Computed values

Task: estimate the r²SCAN result for InGaN2 (P-4m2) (at 10 GPa).
Answer: cell length a 3.283 Å, lattice parameter c 4.717 Å, volumetric mass density 6.941 g/cm³, mean nearest-neighbor separation 1.983 Å, shortest N–X distance (X in the first shell) 1.941 Å and d_max from N to its first coordination shell 2.109 Å

Task: estimate the r²SCAN result for HgInAsSe (Cm).
Answer: cell length a 7.509 Å, unit-cell edge length b 4.335 Å, lattice parameter c 7.555 Å, volumetric mass density 6.716 g/cm³, mean nearest-neighbor separation 2.607 Å and average bond length from As to its 4 closest atoms 2.622 Å

Task: estimate the r²SCAN result for V₂MoCr (F4̄3m).
Answer: cell length a 5.965 Å, volumetric mass density 7.819 g/cm³ and mean nearest-neighbor separation 2.583 Å

Q: What does r²SCAN give for TiFeCoSi (F4̄3m)?
A: The cell length a is 5.680 Å, the volumetric mass density is 6.913 g/cm³, the mean nearest-neighbor separation is 2.460 Å, the shortest Ti–X distance (X in the first shell) is 2.460 Å and the d_max from Ti to its first coordination shell is 2.460 Å.

Task: estimate the r²SCAN result for Ge₃Si (Pmma).
Answer: cell length a 3.970 Å, unit-cell edge length b 3.970 Å, lattice parameter c 11.19 Å, volumetric mass density 4.633 g/cm³ and mean nearest-neighbor separation 2.418 Å

Q: What does r²SCAN give for Co₂AgAl (P3m1) (+1% [11̄00] uniaxial strain)?
A: The cell length a is 2.728 Å, the lattice parameter c is 8.416 Å, the volumetric mass density is 7.793 g/cm³, the mean nearest-neighbor separation is 2.513 Å, the shortest Ag–X distance (X in the first shell) is 2.699 Å and the d_max from Ag to its first coordination shell is 2.800 Å.

Q: What does r²SCAN give for Mg₄CdS₅ (I4̄m2)?
A: The cell length a is 4.034 Å, the lattice parameter c is 28.42 Å, the volumetric mass density is 2.656 g/cm³ and the mean nearest-neighbor separation is 2.457 Å.

Q: What does HSE06 give for Ba2LaRuO6 (P-1) (-0.5% biaxial strain in the (100) plane) (remark: not the ground state)?
A: The cell length a is 6.012 Å, the unit-cell edge length b is 5.978 Å, the lattice parameter c is 6.009 Å, the volumetric mass density is 6.561 g/cm³, the mean nearest-neighbor separation is 2.144 Å and the shortest Ba–X distance (X in the first shell) is 2.734 Å.

Task: estimate the r²SCAN result for Al₃As₂Sb (P3m1) (at p = 1 GPa).
Answer: cell length a 4.100 Å, lattice parameter c 20.31 Å, volumetric mass density 3.959 g/cm³, mean nearest-neighbor separation 2.494 Å, shortest Sb–X distance (X in the first shell) 2.582 Å and d_max from Sb to its first coordination shell 2.657 Å

Task: estimate the r²SCAN result for MgHg₂Zn₂S₅ (R3m).
Answer: cell length a 3.984 Å, lattice parameter c 49.41 Å, volumetric mass density 5.254 g/cm³ and mean nearest-neighbor separation 2.404 Å

Q: What does r²SCAN give for SrAg3Ga (I4mm)?
A: The cell length a is 4.772 Å, the lattice parameter c is 9.963 Å, the volumetric mass density is 7.041 g/cm³ and the mean nearest-neighbor separation is 2.734 Å.

Task: estimate the r²SCAN result for ScGaAl₂N₄ (Cmmm) (under biaxial strain of +2% in the (100) plane).
Answer: cell length a 5.909 Å, unit-cell edge length b 8.592 Å, lattice parameter c 3.062 Å, volumetric mass density 4.799 g/cm³, mean nearest-neighbor separation 2.114 Å and shortest Al–X distance (X in the first shell) 2.128 Å